DFT results

Crystal & Symmetry & Case & Theory & Remark & Result \\
\hline
pristine amorphous InGaZnO$_4$ & - & etch step COF2(g) → COF (on 1 Ga and 1 O) + F (on 2 Zn) (COF2 breaking its C-F bond), periodic slab with a lateral area of 1.16 nm² & HSE06-D3(BJ)//r2SCAN+rVV10 & not checked against measurements; a higher saddle may lie on the way; one patch of a glass that a learned potential made; the path starts from an adduct; the saddle covers only a later part of the step & activation energy from the adsorbed state 0.31 eV; TS energy relative to isolated reactants -0.96 eV; overall energy barrier (largest rise from any state to a later one) 0.31 eV \\
BCl$_3$ on amorphous SiO$_2$ with fluorine at 4.1 per nm² & - & associative (non-dissociative) adsorption at 0.69 nm⁻² & ωB97M-V//r2SCAN+rVV10 & not checked against measurements; one small patch, and a learned potential made the glass; the surface is metastable, as it has a lower form; at best metastable, as a reacted form is lower in r2SCAN+rVV10 & adsorption energy (negative if bound) -0.54 eV \\
Pca2_1 Hf$_{0.5}$Zr$_{0.5}$O$_2$:Al with 6.25% Al on the cation sublattice and 1.56% compensating plus 3.12% uncompensated V_O on the O sublattice & - & no applied stress, random alloy modelled by one Hf$_{15}$Zr$_{15}$Al$_2$O$_{61}$ SQS, single-domain, axis convention: 1 the longest axis, 3 parallel to P on the fluorite-referenced branch & r2SCAN+rVV10 & not checked against measurements; uncertain, as one strain is very soft & piezo coefficient d33 -3.4 pm/V; piezo coefficient d31 -4.2 pm/V; piezo coefficient d32 -0.6 pm/V; piezo coefficient d15 -5.5 pm/V; piezo coefficient d24 10.3 pm/V \\
bare Cu(111) & - & reaction Hf(NMe2)4 → Hf(NMe2)3* + NMe2* (Hf(NMe2)4 = tetrakis(dimethylamido)hafnium) at a full inhibitor layer of ethanol (bound by EtOH → C2H5O* + ½ H2; 4.7 per nm²), less one molecule per cell,, 1.48 nm² cell & r2SCAN+rVV10 & an unconfirmed saddle; the inhibitors move aside, over an unknown barrier & Hf–N distance of the forming or breaking bond in the activated complex 3.21 angstrom; Hf–Cu distance of the forming or breaking bond in the activated complex 3.91 angstrom; N–Cu distance of the forming or breaking bond in the activated complex 2.09 angstrom \\
gaseous Si(O)H⁺ & - & singlet, rearranged, cation of: hydridooxosilicon & ωB97X-D3(BJ) & - & ω_1 (harmonic, 4 modes in ascending order) 392 1/cm; ω_2 (harmonic, 4 modes in ascending order) 394 1/cm; ω_3 (harmonic, 4 modes in ascending order) 1145 1/cm; ω_4 (harmonic, 4 modes in ascending order) 3851 1/cm \\
an adlayer of atomic I on Al-terminated Al3Ti(110) & - & 1.4 nm² cell & optB88-vdW//rev-vdW-DF2 & not checked against measurements; the surface itself rearranges & integral formation energy per adsorbate at 8.6 nm⁻², referred to gaseous I2 -1.22 eV \\
free-standing GaS monolayer with Bi at the Ga site & - & - & r2SCAN+rVV10 + SOC & such values missed their lab check & (+/2+) double donor level above the valence band -0.14 eV; (+/2+) double donor level below the conduction band 2.95 eV; defect level ε(+2/+1) with respect to the vacuum level -6.63 eV; (0/+) donor level above the valence band 0.48 eV; (0/+) donor level below the conduction band 2.32 eV; defect level ε(+1/0) with respect to the vacuum level -6.01 eV \\
bare Ru(0001) & - & reaction MoCl5 → MoCl4* + Cl* at a full inhibitor layer of butylphosphonic acid (bound by BuPO3H2 → PC4H10O3* + ½ H2; 5.7 per nm²), 1.57 nm² cell, gas at 10 Pa & transition-state theory on r2SCAN+rVV10 & not checked against measurements; each molecule is taken to wait as the bound ion; from a constrained structure, not a true saddle; the adsorbed precursor is ionized, so this holds only at about one per cell; the final products' energy is unknown; the inhibitors move aside, over an unknown barrier; the reference layer relaxed to a lower form; with estimated vibrations & log10(net TOF / s⁻¹) at 250 °C, without competing reactions -42.3; log10(net TOF / s⁻¹) at 400 °C, without competing reactions -30.5; log10(net TOF / s⁻¹) at 550 °C, without competing reactions -24.9 \\
adsorbed CF$_3$CHCHC(CF$_3$)O on Al-terminated θ-CuAl$_2$(001) & - & - & rev-vdW-DF2 & - & nearest-neighbour O_ads–Al_surf distance 1.75 angstrom; nearest-neighbour C_ads–Al_surf distance 2.05 angstrom; r(O–C) within the adsorbate 1.41 angstrom; maximum C–C bond distance in the adsorbate 1.54 angstrom; r$_{max}$(C–F), adsorbate-internal bonds 1.38 angstrom \\
4H-SiC & P6$_3$mc & $\mathrm{B_{C}}$-$\mathrm{O_{i}}$ pair, 4H polytype, charge +2, spin 1/2, on the quasi-cubic site of C, about Cs symmetry, nucleus: Si with 4 C at 1.88 to 1.90 Å, 2.91 Å from the atom with the most spin & DFT-HSE06 & - & Voronoi atomic spin population ρ 0.006 electrons; PAW-sphere s spin population of the atom -0.001 electrons; l = 1 component of the spin population in the atom's PAW sphere 0.006 electrons; integrated d spin density inside the atomic PAW sphere 0.001 electrons \\
ZrO$_2$ (polar orthorhombic, No. 29) doped with Y and Ta on 6.25% and 6.25% of the cation sites respectively & - & Zr$_{28}$Y$_2$Ta$_2$O$_{64}$ SQS supercell, one configuration, matched to the polar phase's (001) plane at 0% biaxial strain, own lowest-energy orientation & HSE06 on r2SCAN+rVV10 geometries & not checked against measurements & offset of the highest occupied level from that of the polar Pca2_1 film, aligned at the anions 0.00 eV; CBM position referenced to the CBM of the polar Pca21 film, using anion alignment 0.00 eV \\
bromine–antimony neutral-atom pair in isolation & - & lowest state found, positive when the dipole vector (− to +) points toward Sb & scalar-relativistic r2SCAN & - & dipole moment function μ(R) at R = 0.3 Å -3.54 D; dipole moment function μ(R) at R = 0.35 Å -3.08 D; dipole moment function μ(R) at R = 0.4 Å 0.17 D; dipole moment function μ(R) at R = 0.45 Å -3.19 D; dipole moment function μ(R) at R = 0.5 Å -1.35 D; dipole moment function μ(R) at R = 0.6 Å -1.78 D \\
dimerized Si(100) slab (2×1 reconstruction, one terminal H per dimer atom) & - & band of the bend of SiH bonded to three Si (10 modes per cell) at the reacting site before the step Si-H* + MoCl5 → Si-MoCl4* + HCl, lateral cell size 1.2 nm² & r2SCAN+rVV10 & - & harmonic frequency ω of the band's lowest-frequency mode 598 1/cm; position of the band's highest-lying mode in the harmonic approximation 638 1/cm \\
rutile-structured TiO$_2$ with 1 lead substituted for titanium and 1 missing oxygen atom per 8 formula units & - & stress-free Cm structure, most stable atomic arrangement found, ideal rutile cell setting (a ≤ b) & DFT (LDA) & the same calculation in r2SCAN+rVV10 missed its lab check; the rutile cell is partly reconstructed; the cell is polar, so this may be a frozen ferroelectric's response; undoped rutile TiO2 comes out much too soft & soft-mode frequency ω$_s$ in the a direction 130 1/cm; polar soft-mode frequency ω$_{SM}$ along b 130 1/cm; soft-mode wavenumber along c 157 1/cm; Δε$_{soft}$/ε$_{ion}$ along a 0.14; b-axis soft-mode contribution normalized to the b-axis ionic dielectric constant 0.14; fractional soft-mode contribution to ε$_{ion}$ along c 0.49 \\
amorphous SiO_x network with stoichiometry x = 1.75 (represented by Si$_{40}$O$_{70}$) & - & reaction Si-O + NH3 → Si-NH2 + H-O of one molecule with one Si-O bond, attack on Si bonded to 3 O and 1 Si at one representative 1.63 Å bond, leaving O bonded to 2 Si, 147° bond angle at that O & transition-state theory on r2SCAN+rVV10 & not checked against measurements; the glass is a bond-switching model; other bonds change too; includes the molecule's move from another atom, where it may react more easily; the attacked bond doesn't fully break; no tunnelling or back reaction & lg A at 25 °C (prefactor A in s⁻¹, incl. ZPVE contribution) 15.1; base-10 logarithm of the unimolecular rate constant in s⁻¹ for reaction of the pre-reactive complex at 400 °C -1.3; lg A at 400 °C (prefactor A in s⁻¹, incl. ZPVE contribution) 13.8; base-10 logarithm of the unimolecular rate constant in s⁻¹ for reaction of the pre-reactive complex at 900 °C 4.8; lg A at 900 °C (prefactor A in s⁻¹, incl. ZPVE contribution) 13.4 \\
titanium–strontium neutral-atom pair in isolation & - & lowest-energy spin-unrestricted solution found & scalar-relativistic r2SCAN & - & expectation value of the total spin-squared operator S² at r = 1.2 Å 6.01; expectation value of the total spin-squared operator S² at r = 1.3 Å 6.01; expectation value of the total spin-squared operator S² at r = 1.4 Å 6.01; expectation value of the total spin-squared operator S² at r = 1.5 Å 6.02; expectation value of the total spin-squared operator S² at r = 1.6 Å 6.03; expectation value of the total spin-squared operator S² at r = 1.8 Å 6.03 \\
NiSi & Pnma & V_Si–B complex, B with 6 Ni and 2 Si neighbors & PBEsol on rescaled r2SCAN geometries & not checked against measurements & interstitial B–vacancy binding energy without zero-point correction (positive = attractive) 2.54 eV; vacancy trap binding energy for the boron interstitial (attraction positive, r2SCAN ZPVE included) 2.57 eV \\
aqueous conversion of [In(NO3)2(H2O)4]⁺ (octahedral, singlet, ligand bound by 2 O) to [In(NO3)2(H2O)3]⁺ (pentagonal bipyramidal, singlet, ligand bound by 4 O) & - & balanced by liquid water; ligand, in any protonation state: nitrate & LC-ωPBE-D3(BJ)/SMD//B3LYP-D4 with no outer waters & not checked against measurements & standard free energy change ΔG° at 25 °C -7.8 kJ/mol \\
(Ge)(O)(Si)Si• center plus H near the interface between HfO$_2$/SiO$_2$ and Si$_{0.5}$Ge$_{0.5}$(001) epitaxially strained to Si & - & 0.6 Å inside Si$_{0.5}$Ge$_{0.5}$ from interface 1, the top Si$_{0.5}$Ge$_{0.5}$ (001) surface capped by SiO$_2$ & DFT-HSE06 & one site in one model; a lower structure may be missing; includes a wider rearrangement of the stack; this method missed its lab check & binding energy (positive if bound) relative to interstitial H 6.7 Å into the Si0.5Ge0.5 (Fermi level at the VBM of Si0.5Ge0.5) 2.47 eV \\
gas-phase reaction As(vinyl)3 → AsH(vinyl)2 + C2H2 & - & - & transition-state theory on ωB97M-V//PBE0-D3(BJ) & not checked against measurements & log10 of the first-order rate coefficient at the high-pressure limit, in s⁻¹, at 200 °C -25.6; log10 of the first-order rate coefficient at the high-pressure limit, in s⁻¹, at 300 °C -18.9; log10 of the first-order rate coefficient at the high-pressure limit, in s⁻¹, at 400 °C -14.1 \\
CH$_2$* + O* → CH* + OH* on Pt(111) & - & - & r2SCAN+rVV10//rev-vdW-DF2 & the same calculation in rev-vdW-DF2 missed its lab check & activation barrier with respect to the separately adsorbed reactants 1.48 eV \\
interstitial O in amorphous In-Ga oxide (In:Ga = 1:2) & - & at a site where it rests at charge 0 as a peroxide ion, with O bonded to Ga at 1.95 Å, In at 2.18 Å, and O bonded to In at 2.14 Å, In at 2.15 Å, Fermi level at the conduction band minimum, against ½O2 & DFT-r2SCAN & a learned potential made the glass; not checked against measurements, and a related check on crystals missed; one site in one model; includes a lasting rearrangement of the glass & charged-state formation energy (q = -2) -1.18 eV \\
gaseous LaS & - & name: lanthanum monosulfide & ωB97X-D3(BJ) & - & zero-point energy E$_{ZP}$ 0.031 eV; harmonic wave number ν̃_harm 496 1/cm \\
gas-phase reaction Sr(dmae)2 → Sr(dmae) + dmae & - & dmae: 2-dimethylaminoethoxo & a collision-limit estimate on CCSD(T)//PBE0-D3(BJ) & not checked against measurements & log10 k$_∞$ (s⁻¹), upper bound, 200 °C -28.9; log10 k$_∞$ (s⁻¹), upper bound, 300 °C -20.2; log10 k$_∞$ (s⁻¹), upper bound, 400 °C -14.1 \\